DFT results

- GaEt3 adsorbed on fluorinated monoclinic ZrO2(-111), with 18.0 F per nm², coverage 0.75 per nm², intact: r2SCAN+rVV10 (remark: not checked against measurements; the surface is metastable, as it has a lower form) adsorption energy, defined as E(adsorbate/surface) − E(surface) − E(free adsorbate) -0.77 eV
- Sc(cyclo[CCHCHCHCH])(Me-amd)Cp adsorbed on Sc/Si-terminated ScSi(010) (axes c < a < b), Me-amd: N,N'-dimethylacetamidinate: rev-vdW-DF2 (remark: an adsorbate's ring lies on the surface, and has nearly left its metal) minimum adsorbate–surface Sc–Si distance 2.79 Å, shortest Sc_ads–Sc_surf distance 3.34 Å, minimum adsorbate–surface N–Sc distance 2.25 Å, minimum adsorbate–surface C–Sc distance 2.40 Å, minimum adsorbate–surface H–Sc distance 2.24 Å, maximum Sc–N bond distance in the adsorbate 2.54 Å
- bixbyite In2O3 in Ia-3, Mg on In's site next to N on O's site, charge +2, spin 1, on the In site with 6 O at a mean 2.19 Å, about C1 symmetry, nucleus: In with 5 O at 2.09 to 2.19 Å and 1 N at 2.55 Å, 2.55 Å from the atom with the most spin: PBEsol on HSE06 geometries (remark: the isotropic part lacks core polarization) indium-115 isotropic HFC constant 1.56 MHz, b(¹¹⁵In) (A∥ = a + 2b) 6.56 MHz
- ZrSi2 in Cmcm, dissolved Re, rich limits set by the pure elements or spontaneous vacancies, ignoring other compounds: RPBE on r2SCAN geometries (remark: not checked against measurements) activation energy for interstitial diffusion at equilibrium under Zr-rich conditions, referenced to the most stable site 3.51 eV, activation energy for interstitial diffusion at equilibrium under Si-rich conditions, referenced to the most stable site 3.51 eV
- reaction of adsorbed TaNI3 with adsorbed H to form adsorbed TaNI2 and HI on the N-terminated (10-11) surface of ε-TaN: optB88-vdW//rev-vdW-DF2 (remark: this method puts whole depositions too far uphill) ΔEr (each adsorbed species calculated separately) 1.94 eV
- zinc-blende GaP in F-43m, O on P's site, charge 0, C3v symmetry: HSE06 at r2SCAN's lattice mean O–Ga distance over 3 neighbors of the defect O atom in a 64-site cell with one k-point 2.007 Å
- (0001) surface of AlN with three fluorine atoms for every four outermost aluminum atoms, W atom (bonded to 6 F, and to F of the surface) of intact adsorbed WF6, coverage 1.00 per nm²: r2SCAN ΔSCF on r2SCAN+rVV10 geometries (remark: its lab check passed, but had no case like this; the slab has an unscreened polarization field; the slab's own field lowers the top's lines by roughly 0.55 eV against the substrate's; its calibration, in a metal, may not carry over; a bond of the surface opens; less sure, as electrons probably drifted into a level that the hole pulls down; functionals disagree widely; less sure for a transition metal in a compound) binding energy Eb of the tungsten 4f7/2 level with respect to the vacuum level of the surface without adsorbates (calibrated to one measured line) 44.91 eV
- intact Zn-O bond near the interface of a-Al2O3 on ZnO(11-20), 0.1 Å into the ZnO from interface 1, total charge 0, reaction: Zn-O + H2 → Zn-H + H-O: r2SCAN + transition-state theory with a kT/h prefactor (remark: one path at one site in one model; the reactants have a lower arrangement; not checked against measurements) log10 of the ZPE-corrected forward rate constant in s⁻¹ at 125 °C 10.7, log10 of the ZPE-corrected forward rate constant in s⁻¹ at 400 °C 11.8
- the reaction H2* + Br* → HBr* + H* on Hf/N-terminated HfN(100): harmonic transition-state theory on r2SCAN+rVV10//rev-vdW-DF2 (remark: the same calculation in rev-vdW-DF2 missed its lab check on barriers; a lower path, on which other bonds change too, may exist; freeing the products takes more than this barrier; the path's real top is probably higher; probably too high; only an estimate, as no saddle converged; a reactant or product has no intact minimum) log10 of the forward rate constant in site⁻¹ s⁻¹ at 200 °C and unit coverages -8.5, log10 of the forward rate constant in site⁻¹ s⁻¹ at 300 °C and unit coverages -4.8, log10 of the forward rate constant in site⁻¹ s⁻¹ at 400 °C and unit coverages -2.2
- Y-doped InP (F-43m, 6.1×10²⁰ cm⁻³, 3.12% of In sites substituted), periodic array of neutral dopants, at the undoped r2SCAN+rVV10 lattice, no spin-orbit coupling: TASK on r2SCAN geometries (remark: not checked against measurements) conduction-band velocity normalised to the undoped value, after correction for supercell folding, at the energy to which one electron per dopant would fill the band 0.99, spectral weight of the unfolded conduction band at the hypothetical EF for n = N_dopant 92 %, proportion of conduction-band wavefunction weight on Y sites at EF assuming one electron per dopant 2.1 %, contribution of the replaced host atom to the conduction band before doping, at the Fermi level for one electron per dopant 1.7 %
- reaction chd* → cyclo[CH2CHCHCHCHCH]* + H* on Rh(111) precovered with 1.3 hfac per nm², 1.57 nm² cell, chd: 1,3-cyclohexadiene, hfac: hexafluoroacetylacetonate: harmonic transition-state theory on optB88-vdW//rev-vdW-DF2 (remark: the same calculation in rev-vdW-DF2 missed its lab check on clean surfaces' barriers; any barrier to entering the layer is left out; may be too fast, as any rise to the separated fragments isn't counted) log10 of the reactive sticking coefficient at 300 °C, neglecting site blocking by the layer 0.0
- Ge(100)-(2×1), with one OH and one H on each dimer, and every OH on the same side of the row, reaction O-H* + SiH(NMe2)3 → O-SiH(NMe2)2* + HNMe2 (first ligand exchange), 1.28 nm² cell: HSE06-D3(BJ)//r2SCAN+rVV10 (remark: r2SCAN+rVV10 missed its lab check on barriers) energy barrier measured from the adsorbed state 0.71 eV, ΔE‡ measured from the infinitely separated reactants -0.16 eV, reverse activation energy from the adsorbed products 1.05 eV, effective energy barrier including the desorption step (largest climb from any state to any later state) 0.71 eV